{"formula": "TaRu5CoAl5", "sg": "I-4m2", "xc": "r²SCAN", "formation energy [eV per atom]": -0.73}
{"formula": "Pb2SnS3", "sg": "Pmmn", "case": "+0.5% biaxial strain in the (001) plane", "xc": "PET-OMAD-S (machine-learned potential)", "energy relative to the unstrained cell [meV/atom]": 0.568, "mean in-plane stress, positive in tension [GPa]": 0.707}